DFT results

scalar-relativistic PBE0 run on an isolated pair of neutral Sr and Hg atoms, lowest electronic state found, head-on collision, by centre-of-mass energy (remark: not checked against measurements) finished: distance of closest approach (at 1 eV) = 2.662 Å, distance of closest approach (at 3 eV) = 2.307 Å, distance of closest approach (at 10 eV) = 1.888 Å, distance of closest approach (at 30 eV) = 1.549 Å, distance of closest approach (at 100 eV) = 1.228 Å, distance of closest approach (at 300 eV) = 0.972 Å
scalar-relativistic ωB97M-V run on pair of neutral Ni and Re atoms in vacuum, lowest-lying state found, central collision (b = 0), energy in the centre-of-mass frame (remark: not checked against measurements; lacks spin-orbit coupling, which matters here) finished: distance of closest approach (at 1 eV) = 1.826 Å, distance of closest approach (at 3 eV) = 1.708 Å, distance of closest approach (at 10 eV) = 1.517 Å, distance of closest approach (at 30 eV) = 1.304 Å, distance of closest approach (at 100 eV) = 1.065 Å
scalar-relativistic LDA run on pair of neutral O and Sr atoms in vacuum, lowest-lying state found, central collision (b = 0), energy in the centre-of-mass frame (remark: not checked against measurements) finished: distance of closest approach (at 1000 eV) = 0.4265 Å, distance of closest approach (at 3000 eV) = 0.2769 Å
scalar-relativistic LDA run on pair of neutral P and Au atoms in vacuum, lowest-lying state found, central collision (b = 0), energy in the centre-of-mass frame (remark: not checked against measurements) finished: distance of closest approach (at 1 eV) = 1.673 Å, distance of closest approach (at 3 eV) = 1.613 Å, distance of closest approach (at 10 eV) = 1.478 Å, distance of closest approach (at 30 eV) = 1.290 Å, distance of closest approach (at 100 eV) = 1.049 Å, distance of closest approach (at 300 eV) = 0.825 Å